DFT-PBEsol run on As3N5 [Imm2], (100) plane strained biaxially by +2.4% finished: computed lowest direct bandgap = 1.594 eV
WC run on W2Mo5 [C2/m], P = 7.5 GPa finished: near-Fermi-level density of states (DOS, window half-width ≈ 0.2 eV) = 0.563 states/eV per atom